First-principles data

When electron self-trapping in tetragonal K₂MgH₄ in I4/mmm, #139 is calculated with r2SCAN (remark: no self-trapped carrier was found), the self-trapping energy is 0.00 eV.
When the (Al_Si + Si_Al) defect complex in andalusite (Al₂SiO₅) (charge: 0) is calculated with r2SCAN, the energy cost of swapping two nearby atoms is 1.09 eV.
When a (001)-oriented surface of tetragonal PrPd₂Si₂ in I4/mmm, #139 (Pr-terminated, with Si beneath) is calculated with r2SCAN, the workfunction is 2.58 eV.
When a Cl_O center in rhombohedral ordered Mg₀.₅Zn₀.₅O in R3̄m, #166 (under the most favorable growth conditions for the defect) is calculated with r²SCAN with HSE06 band edges, the defect formation energy of the +1 charge state for EF at the valence band edge is -0.35 eV and the defect formation energy of the 0 charge state for EF at the valence band edge is 4.10 eV.
When monoclinic FeTaSe₄ in P2/m, #10 is calculated with r²SCAN+rVV10, the monolayer thickness between outermost atomic centers is 3.13 angstrom, the bulk interlayer spacing is 6.03 angstrom and the shortest interlayer contact distance d_min is 3.57 angstrom.
We ran HSE06 on a (111)-oriented surface of cubic ZrPtSn in F4̄3m, #216 (Zr-terminated, with Pt beneath, from the bulk band edges) and found that its E_vac − E_VBM is 3.69 eV.
When SnO in Pca21 is calculated with r²SCAN+rVV10, the energy cost of exfoliation per unit area (ΔE_exf) is 23.0 meV Å⁻², the E_exf is 78 meV atom⁻¹ and the single-layer ionisation potential is 5.63 eV.
When a (001)-oriented surface of monoclinic Ca₄GaNbO₈ in P2₁/c, #14 (O-terminated, with O and CaO beneath, from the bulk band edges) is calculated with HSE06, the E_vac − E_VBM is 6.44 eV.